Calculated properties

CCSD(T)//ωB97X-D3(BJ) run on the gas-phase ion-pair formation e⁻ + HfMeF2 → HfF2⁺ + CH3⁻ + e⁻ (remark: not checked against measurements) finished: thermodynamic energy threshold E_thr at 0 K = 10.62 eV
r2SCAN-D4//ωB97X-D3(BJ) run on the gas-phase ion-pair formation e⁻ + Cd(OH) → Cd⁺ + OH⁻ + e⁻ (remark: not checked against measurements) finished: thermodynamic energy threshold E_thr at 0 K = 8.74 eV